DFT results

ScTaON2 (space group C2/m) by r2SCAN -> formation energy from the elements -2.07 eV per atom
monoclinic Mg3O2S (space group C2/m, monoclinic) by r2SCAN+rVV10 -> formation energy from the elements -2.51 eV per atom
orthorhombic Mn2Rh2S5 (space group Pca2_1, orthorhombic) by r2SCAN+U -> formation energy from the elements -0.81 eV per atom
Sr3NiO4 (space group R-3c) by r2SCAN+U -> formation energy from the elements -2.48 eV per atom
monoclinic SrSn2Se5 (space group C2/c, monoclinic), no spin by r2SCAN -> formation energy from the elements -0.86 eV per atom
orthorhombic TiWN3 (space group Cmcm, orthorhombic) by r2SCAN -> formation energy from the elements -0.95 eV per atom
monoclinic gallium oxide (space group Cc, monoclinic) by r2SCAN -> formation energy from the elements -1.96 eV per atom [measured: Ga2O3 (C2/m): formation enthalpy = -1089 kJ/mol (298.15 K)]
FePd3Al4 (space group Im-3m) by r2SCAN -> formation energy from the elements -0.73 eV per atom
trigonal La3Au5Si2 (space group P3m1, trigonal) by r2SCAN -> formation energy from the elements -0.81 eV per atom
monoclinic ScMoO2 (space group P2/c, monoclinic) by r2SCAN -> formation energy from the elements -2.38 eV per atom
PtMoO5 (space group Cmcm) by r2SCAN+rVV10 -> formation energy from the elements -1.32 eV per atom
monoclinic SrZnGa2S5 (space group P2_1, monoclinic) by r2SCAN -> formation energy from the elements -1.23 eV per atom
Mn2F5 (space group Cmcm) by r2SCAN+U -> formation energy from the elements -2.85 eV per atom
orthorhombic AgMo(PO4)F2 (space group P2_12_12_1, orthorhombic) by r2SCAN+rVV10 -> formation energy from the elements -2.09 eV per atom
orthorhombic In2WN2 (space group Pmm2, orthorhombic) by r2SCAN -> formation energy from the elements -0.25 eV per atom
tetragonal SrPdBi2 (space group P4/nmm, tetragonal), no spin by r2SCAN -> formation energy from the elements -0.64 eV per atom